At the r2SCAN+rVV10 level, Mg2In2Te5 [#164] shows a formation energy per atom of -0.68 eV per atom.
According to r2SCAN+rVV10, Sm2Te5 [#63] has a formation energy per atom of -1.29 eV per atom.
At the r2SCAN level, NaSr2Nb2O7 [#139] shows a formation energy per atom of -2.96 eV per atom.
At the r2SCAN level, MgPt15 [#229] (no spin) shows a formation energy per atom of -0.15 eV per atom.